Calculated properties

tetragonal Y₂ZrInC (P4/mmm) was studied in r²SCAN, where its Zr–C nearest-neighbor distance equals 2.31 Å, its Y–C nearest-neighbor distance equals 2.44 Å and its Y–In nearest-neighbor distance equals 3.36 Å.
Within r²SCAN+rVV10, monoclinic Ni₂FeTe₃ (P2₁/m) is found to have a Ni–Te nearest-neighbor distance of 2.47 Å and a Fe–Te nearest-neighbor distance of 2.62 Å.
Bi6ScNb3O18 (P1) was studied in r²SCAN, where its Nb–O nearest-neighbor distance equals 1.82 Å, its Sc–O nearest-neighbor distance equals 1.98 Å and its Bi–O nearest-neighbor distance equals 2.14 Å.
tetragonal Ta₂RuPtSn₂ (I4̄2d) was studied in r²SCAN, where its Ta–Ru nearest-neighbor distance equals 2.66 Å, its Ru–Sn nearest-neighbor distance equals 2.67 Å and its Pt–Sn nearest-neighbor distance equals 2.70 Å.